DFT results

Task: estimate the DD-r2SCAN result for a H_i-Al_Hf pair in monoclinic hafnia in P21/c (total magnetic moment 1 μB for q = +1 and 0 μB for q = 0) (remark: the same atoms are lower as another defect).
Answer: ΔQ in the one-dimensional configuration coordinate diagram (+1/0) 3.08 amu^½ Å and maximum atomic displacement between charge states +1 and 0 0.15 Å

Q: What does r2SCAN meta-GGA give for O_P in zinc-blende indium phosphide in F-43m (total magnetic moment 0 μB for q = +1 and 1 μB for q = 0)?
A: The ΔQ in the one-dimensional configuration coordinate diagram (+1/0) is 1.30 amu^½ Å and the maximum atomic displacement between charge states +1 and 0 is 0.05 Å.

Q: What does HISS give for P_Si in hafnium silicate (HfSiO4) in I41/amd (total magnetic moment 1 μB for q = -2 and 0 μB for q = -3) (remark: one charge is never the lowest (negative U); it has rearranged away from the named sites)?
A: The ΔQ in the one-dimensional configuration coordinate diagram (-2/-3) is 9.28 amu^½ Å and the maximum atomic displacement between charge states -2 and -3 is 1.09 Å.

Q: What does HISS give for Fe_i in beta-silicon nitride (overall spin moment 2 μB when the defect charge is 0, 3 μB when it is -1, metastable arrangement when it is -1)?
A: The ΔQ in the one-dimensional configuration coordinate diagram (0/-1) is 3.85 amu^½ Å and the maximum atomic displacement between charge states 0 and -1 is 0.46 Å.